DFT results

1. Si [Fd3̄m, no. 227], hydrostatic tensile loading: DFT (r2SCAN) Si–Si distance for the most elongated neighbor pair under 10% average linear strain 2.591 Å, Si–Si distance for the most elongated neighbor pair under 12% average linear strain 2.638 Å, Si–Si distance for the most elongated neighbor pair under 14% average linear strain 2.685 Å, Si–Si distance for the most elongated neighbor pair under 16% average linear strain 2.732 Å, Si–Si distance for the most elongated neighbor pair under 18% average linear strain 2.780 Å
2. WSi₂ [I4/mmm, no. 139], C11b crystal, stretched in the [100] direction, cell otherwise free to relax: DFT (r2SCAN) length of the most stretched Si–Si bond at 12.5% tensile strain 2.732 Å
3. CoSi₂ [Fm3̄m, no. 225], fluorite structure, [111] tension superimposed on a constant hydrostatic tension of 2 GPa, other stress components relaxed, stress and strain relative to the hydrostatic state: DFT (r2SCAN) (remark: the structure may change to another form before the highest stress) length of the most stretched Si–Si bond at 9.4% tensile strain 2.878 Å, length of the most stretched Si–Si bond at 10% tensile strain 2.894 Å, length of the most stretched Si–Si bond at 12.5% tensile strain 2.943 Å, length of the most stretched Si–Si bond at 15% tensile strain 2.988 Å, length of the most stretched Si–Si bond at 17.5% tensile strain 3.030 Å, length of the most stretched Si–Si bond at 20% tensile strain 3.070 Å
4. MoSi₂ [I4/mmm, no. 139], C11b structure, uniaxial compression along [100], all other stress components relaxed: DFT (r2SCAN) (remark: past the first instability in r2SCAN) length of the most stretched Si–Si bond at 12% compressive strain 2.655 Å, length of the most stretched Si–Si bond at 14% compressive strain 2.676 Å, length of the most stretched Si–Si bond at 15.1% compressive strain 2.690 Å, length of the most stretched Si–Si bond at 16% compressive strain 2.701 Å, length of the most stretched Si–Si bond at 16.2% compressive strain 2.574 Å, length of the most stretched Si–Si bond at 16.5% compressive strain 2.562 Å
5. TiSi₂ [Fddd, no. 70], C54, lattice parameters b < a < c, pure shear stress on (001) in the [010] direction: DFT (r2SCAN) Si–Si distance for the most elongated Si–Si neighbor pair under 0% shear strain 2.519 Å, Si–Si distance for the most elongated Si–Si neighbor pair under 1.4% shear strain 2.527 Å, Si–Si distance for the most elongated Si–Si neighbor pair under 3.5% shear strain 2.542 Å, Si–Si distance for the most elongated Si–Si neighbor pair under 7% shear strain 2.569 Å, Si–Si distance for the most elongated Si–Si neighbor pair under 10.5% shear strain 2.602 Å, Si–Si distance for the most elongated Si–Si neighbor pair under 14% shear strain 2.640 Å
6. NiSi [Pnma, no. 62], MnP-type, b < a < c, uniaxial compression along [001], all other stress components relaxed: DFT (r2SCAN) length of the most stretched Si–Si bond at 9% compressive strain 2.744 Å, length of the most stretched Si–Si bond at 10% compressive strain 2.758 Å